Calculated properties

compound  system  method  remark  result
amorphous-phase CaMgSi2O6  reaction Ca-O + H2 → Ca-H + H-O of one molecule with one Ca-O bond, at one 2.31 Å bond picked for a low transition state, with the attacked Ca bonded to 6 O, and the leaving O to 1 Si and 2 Ca at angles of 108° and 132° to the bond  PBE0-D3(BJ) on r2SCAN+rVV10 geometries  the same calculation in r2SCAN+rVV10 missed its lab check on reaction energies; a learned potential made the glass; other bonds change too; the search is unsure in glasses with a metal; the attacked bond doesn't fully break  overall reaction energy from the free gas molecule and guest-free glass to the product (negative if downhill) 0.69 eV
amorphous SiO2 with 4.1 OH per nm²  reaction O-H* + O-Nb(NtBu)(NEt2)2* → (O)2Nb(NtBu)(NEt2)* + HNEt2 (later ligand exchange; following O-H* + Nb(NtBu)(NEt2)3 → O-Nb(NtBu)(NEt2)2* + HNEt2; the grafted Nb is bonded to one O of the surface), 1.45 nm² cell  r2SCAN+rVV10  not checked against measurements; may be largely strain; one patch of a glass that a learned potential made  reaction energy ΔE with the products at infinite separation 0.22 eV; ΔEr to the adsorbed state, before desorption -0.37 eV; desorption energy E_des of the gaseous product 0.59 eV
surface reaction cyclo[CH(SiCl)CHCHCHCH](ads) → cyclo[CH(Si)CHCHCHCH](ads) + Cl(ads) on ScSi(010) with Sc/Si termination (cell with c < a < b)  -  r2SCAN+rVV10//rev-vdW-DF2  not checked against measurements  energy change of the surface reaction, each species adsorbed on its own -2.07 eV
SiCH3* → CH3* + Si* on θ-CuAl2(101) (Al/Cu-terminated)  -  r2SCAN+rVV10//rev-vdW-DF2  not checked against measurements  energy change of the surface reaction, each species adsorbed on its own -0.06 eV
(100) surface of Si0.5Ge0.5 in the 2×1 reconstruction with one Cl at each end of every dimer  etch step (*Si)GeCl3 → *SiCl + GeCl2(g) (GeCl2 leaving; once the site has reacted with 2 Cl2), at the Ge that starts bonded to Cl at 2.18, Cl at 2.18, Cl at 2.20, Cl at 2.77 and Si at 2.53 Å, whose 2.18 Å bond breaks, whose 2.53 Å bond breaks, 1.22 nm² cell  RPBE//r2SCAN+rVV10  r2SCAN+rVV10 missed its lab check on desorption; includes the strain of a crowded layer; may include the relief of strain in an etched pit; one random arrangement of the alloy; other bonds change too  reaction energy ΔE with the products at infinite separation -2.17 eV; desorption energy of the gas-phase product -0.57 eV
the reaction CH3CH(CH3)NC(C)NCH(CH3)CH3* → CH3CH(CH3)NCC* + CH3CH(CH3)N* on Co/Si-terminated CoSi2(110)  -  optB88-vdW//rev-vdW-DF2  not checked against measurements  energy change of the surface reaction, each species adsorbed on its own -0.04 eV
the reaction NiI2* → NiI* + I* on Al-terminated NiAl(100)  -  r2SCAN+rVV10//rev-vdW-DF2  this method puts whole depositions too far uphill  energy change of the surface reaction, each species adsorbed on its own -0.12 eV
dissociation of adsorbed SiF2CH3 into adsorbed SiFCH3 and F on the Si/Ti-terminated Ti5Si3(0001) surface  -  rev-vdW-DF2  not checked against measurements; the program warned about an electronic state  energy change of the surface reaction, each species adsorbed on its own -0.80 eV
IrF5* dissociation to IrF4* + F* at the (100) surface of iridium  -  RPBE//rev-vdW-DF2  this method puts whole depositions too far uphill  energy change of the surface reaction, each species adsorbed on its own -0.29 eV
the reaction Al(C2H5)3* + CuI* → Al(C2H5)3I* + Cu* on Al/Cu-terminated η2-CuAl(001) (axes b < c < a)  -  rev-vdW-DF2  this method puts whole depositions too far uphill  energy change of the surface reaction, each species adsorbed on its own 0.65 eV
clean buckled-dimer Ge(100)-p(2×2)  reaction InMe3 → InMe2* + Me* (dissociative adsorption), 1.28 nm² cell  rev-vdW-DF2//r2SCAN+rVV10  not checked against measurements  overall reaction energy, from the separated reactants to the product -1.98 eV; energy of reaction from isolated reactants to product, at the best site identified -2.05 eV
pristine (0001) facet of β-phase Si3N4  etch step *Si + *NH2 + HBr(g) → *Si-Br + NH3(g) (HBr turning NH2 into NH3; once the site has reacted with 2 HBr), 1.50 nm² cell  r2SCAN+rVV10  not checked against measurements; a ligand bridges two atoms, which the equation doesn't show; the surface is metastable, as it has a lower form  energy of the separated products relative to the separated reactants -0.08 eV